Formula  Space group  Theory  Relative total energy (P21/c phase taken as zero) [meV/atom]
HfO2  P42/nmc  DFT (PBE)  55.45